DFT-PBEsol gives rhombohedral Si₇Ge₃Sn₄ [R3m] (at 3 GPa) a calculated band gap of 0.00 eV.

HSE06@PBE predicts that WCl6 [Im-3m] has a calculated smallest direct gap of 3.402 eV.